Computed values

An O atom (bonded to 3 In and 1 Ga at 1.83 to 2.55 Å) in a-In-Ga-O (cation ratio In:Ga = 3:1) (pristine, quenched model 7) was studied in HSE06 on r2SCAN geometries (remark: such values missed their lab check; a learned potential made the glass), where its C_Q(¹⁷O) equals 2.94 MHz.